Within HSE06 at r2SCAN's lattice, oxygen substituting for nitrogen complexed with tin substituting for gallium in gallium nitride (charge state 0, Cs symmetry) is found to have a mean distance from O to 3 Ga neighbours (for the defect's O) of 1.900 Å.